Task: estimate the AM05 result for AsCs8I4Mg4Sb3 (space group P1) (remark: doubtful: it includes the strain energy of another functional's geometry).
Answer: ΔH_mix relative to Cs2MgAsI (Ima2) and Cs2MgSbI (Ima2) 0.175 meV atom⁻¹